First-principles data

| Compound | Space group | System | Theory | Remark | Result |
|---|---|---|---|---|---|
| GaInZnO4 | R3m, #160 | Si on the O site, site: O, ordered, coordinated by 1 Zn + 3 In, charge +4, Si relaxed off the lattice site, akin to an interstitial adjacent to a vacancy, no free-carrier scattering, 1e20 defects/cm³, averaged over directions | r²SCAN + T-matrix and Boltzmann transport | this method missed its lab check on dopants that give free carriers; the defect's scattering is probably a little low; the real, disordered material conducts heat much less well; rough, as an atom is too loosely held to be harmonic | lattice thermal conductivity at 300 K (with only the defect's force-constant change) 11.4 W/(m K) |
| zinc-blende GeSi | - | N interstitial, ordered host, defect in charge state +1, excluding free-carrier scattering | r²SCAN + T-matrix and Boltzmann transport | this method missed its lab check on dopants that give free carriers; rough, as its electronic state depends on the k-points; the real, disordered material conducts heat much less well | lattice thermal conductivity at 300 K (1e17 defects/cm³) 126 W/(m K); lattice thermal conductivity at 300 K (1e18 defects/cm³) 116 W/(m K); lattice thermal conductivity at 300 K (1e19 defects/cm³) 87.7 W/(m K); lattice thermal conductivity at 300 K (1e20 defects/cm³) 40.5 W/(m K); lattice thermal conductivity at 300 K (1e21 defects/cm³) 14.2 W/(m K) |
| ZB InAs | - | Sn on the As site, charge state +1, 2 unpaired electrons, free-carrier scattering neglected, defect concentration 1 × 10²⁰ cm⁻³ | HSE06 (partly with r²SCAN force constants) + T-matrix and Boltzmann transport | the same calculation in r2SCAN missed its lab check on dopants that give free carriers; leaves out scattering by the defect's spin or reorientation; rough, as its electronic state depends on the k-points | lattice thermal conductivity at 300 K (with only the defect's mass change) 24.8 W/(m K) |
| BN | F-43m, #216 | Zr on the B site, charge state q = 0, spin S = 1/2 | HSE06 (partly with r²SCAN force constants) + T-matrix and Boltzmann transport | the same calculation in r2SCAN missed its lab check; leaves out scattering by the defect's spin or reorientation; from a small supercell, whose images affect the defect strongly; the force constants are rough | lattice thermal conductivity at 300 K (1e17 defects/cm³) 898 W/(m K); lattice thermal conductivity at 300 K (1e18 defects/cm³) 854 W/(m K); lattice thermal conductivity at 300 K (1e19 defects/cm³) 656 W/(m K); lattice thermal conductivity at 300 K (1e20 defects/cm³) 268 W/(m K); lattice thermal conductivity at 300 K (1e21 defects/cm³) 61.4 W/(m K) |
| β-Ga2O3 | C2/m | interstitial As, charge +5, no free-carrier scattering, 1e20 defects/cm³, axes b < c < a | HSE06 (partly with r²SCAN force constants) + T-matrix and Boltzmann transport | the same calculation in r2SCAN missed its lab check on dopants that give free carriers; the defect's scattering is probably a little low | lattice thermal conductivity at 300 K (along a) 8.25 W/(m K); lattice thermal conductivity at 300 K (along b) 11.4 W/(m K); lattice thermal conductivity at 300 K (perpendicular to a and b) 10.7 W/(m K) |
| wurtzite ZnO | - | Sr on the Zn site, neutral point defects, number density 1·10²⁰ cm⁻³ | HSE06 (partly with r²SCAN force constants) + T-matrix and Boltzmann transport | the same calculation in r2SCAN missed its lab check | lattice thermal conductivity at 300 K (perpendicular to c) 33.5 W/(m K); lattice thermal conductivity at 300 K (along c) 33.8 W/(m K) |
| ZnTe | F-43m | Sn on Te's site, charge -2, no free-carrier scattering, 1e20 defects/cm³ | HSE06 (partly with r²SCAN force constants) + T-matrix and Boltzmann transport | the same calculation in r2SCAN missed its lab check on dopants that give free carriers; the defect's scattering is probably a little low; the change in the bonds probably reaches beyond the atoms calculated | lattice thermal conductivity at 300 K (free paths limited by boundaries to 20 nm) 2.32 W/(m K); lattice thermal conductivity at 300 K (free paths limited by boundaries to 100 nm) 4.71 W/(m K); lattice thermal conductivity at 300 K (free paths limited by boundaries to 1000 nm) 9.28 W/(m K) |
| cubic In2O3 | - | C interstitial, +4 charge state, excluding phonon scattering by free carriers | HSE06 (partly with r²SCAN force constants) + T-matrix and Boltzmann transport | the same calculation in r2SCAN missed its lab check on dopants that give free carriers; the defect's scattering is probably a little low; rough, as it's largely extrapolated to long waves | lattice thermal conductivity at 300 K (1e21 defects/cm³) 4.06 W/(m K) |
| 3C-SiC | - | Pb on the C site, charge state +3, 3 unpaired electrons, free-carrier scattering neglected, defect concentration 1 × 10²⁰ cm⁻³ | r²SCAN + T-matrix and Boltzmann transport | this method missed its lab check on dopants that give free carriers; the defect's scattering is probably a little low; leaves out scattering by the defect's spin or reorientation | lattice thermal conductivity at 300 K (with only the defect's force-constant change) 256 W/(m K) |
| monoclinic HfO2 | - | Mg interstitial, charge state +2, free-carrier scattering neglected, directionally averaged | r²SCAN + T-matrix and Boltzmann transport | this method missed its lab check on dopants that give free carriers; the defect's scattering is probably a little low; the host's anharmonic force constants fit less well than usual | lattice thermal conductivity at 300 K (1e17 defects/cm³) 13.0 W/(m K); lattice thermal conductivity at 300 K (1e18 defects/cm³) 13.0 W/(m K); lattice thermal conductivity at 300 K (1e19 defects/cm³) 12.7 W/(m K); lattice thermal conductivity at 300 K (1e20 defects/cm³) 10.7 W/(m K); lattice thermal conductivity at 300 K (1e21 defects/cm³) 5.94 W/(m K) |